Calculated properties

Formula  Space group  Theory  Remark  Result
Mg₂Pd₄SnBi  R-3m  r²SCAN  -  electrons per atom (filled shells, Bi 6s) 1.8; band centre from the Fermi level (filled shells, Bi 6s) -11.35 eV; electrons per atom (filled shells, Bi 6p) 3.7; band centre from the Fermi level (filled shells, Bi 6p) -3.85 eV
In₂Sb  P-3m1  r²SCAN+rVV10  -  elastic constant (C11) 64.7 GPa; elastic constant (C12) 37.0 GPa; elastic constant (C13) 28.6 GPa; elastic constant (C33) 61.1 GPa; elastic constant (C44) 20.7 GPa; elastic constant (C14) -3.7 GPa
CoMn₂Ti₂S₈  C2/m  r²SCAN  metallic, and in good metals electrons carry most of the heat  bulk over shear modulus 1.73; longitudinal sound speed 5.41 km/s; transverse sound speed 3.09 km/s; mean sound speed 3.43 km/s; Debye temperature 393 K; minimum lattice thermal conductivity 0.95 W/(m K)
ScZr₂NiIr₂Al₃  Amm2  r²SCAN  -  reflectance (450 nm) 52 %; reflectance (550 nm) 57 %; reflectance (633 nm) 52 %; reflectance (650 nm) 53 %
CaMg2Pt2  P4/mbm  r²SCAN  -  interband ε2 (3 eV) 9.9; interband ε2 (5 eV) 5.3
VIrGa  Cmcm  r²SCAN  -  quadrupole coupling size (Ga) 8.63 MHz; highest NQR line (Ga) 4.95 MHz
Ba₂Zn₃Ge  Fmmm  r²SCAN  -  mean Bader basin volume (Ba) 29.7 Å³; mean Bader basin volume (Zn) 25.4 Å³; mean Bader basin volume (Ge) 32.8 Å³
Sc5ZrAl4  P4/mmm  r²SCAN  -  volume 20.1 Å³ per atom
LaIr₅Si₂  Immm  r²SCAN  -  resistivity times mean free path along worst axis 13.7 ×10⁻¹⁶ Ω m²
Rb3AgS2  R-3c  r²SCAN  -  r2SCAN gap without the coupling 2.59 eV
TiNi₉Al₂  P4/mmm  r²SCAN  metallic, and in good metals electrons carry most of the heat  bulk over shear modulus 1.99; longitudinal sound speed 6.62 km/s; transverse sound speed 3.63 km/s; mean sound speed 4.05 km/s; Debye temperature 541 K; minimum lattice thermal conductivity 1.6 W/(m K)
HfP₂  P4/nmm  r²SCAN  -  plasma frequency 5.21 eV; rms Fermi velocity 7.33 ×10⁵ m/s; resistivity times mean free path 14.7 ×10⁻¹⁶ Ω m²; lowest plasma frequency 2.42 eV; highest plasma frequency 6.15 eV; resistivity times mean free path along best axis 11.1 ×10⁻¹⁶ Ω m²
Ba₂ZnWO₆  Fm-3m  r²SCAN  -  gap slope with pressure -10.3 meV/GPa; calculated gap slope with log volume 1.47 eV; calculated least direct gap slope with log volume -1.91 eV; hydrostatic bulk modulus 142 GPa
Co3Ir  P63/mmc  r²SCAN  -  electrons per atom (filled shells, Co 3d) 7.7; band centre from the Fermi level (filled shells, Co 3d) -2.66 eV; electrons per atom (filled shells, Ir 5d) 8.1; band centre from the Fermi level (filled shells, Ir 5d) -3.32 eV
YAu₆Zn₆  P6/mmm  r²SCAN  -  colour CIELAB (L*) 87; colour CIELAB (a*) 1; colour CIELAB (b*) 6; colour CIELAB (C*) 6
SrMg₂Au₄Al  R-3m  r²SCAN  -  interband ε2 (0.5 eV) 67; interband ε2 (0.75 eV) 53; interband ε2 (1 eV) 34; interband ε2 (1.25 eV) 30; interband ε2 (1.5 eV) 25; interband ε2 (2 eV) 23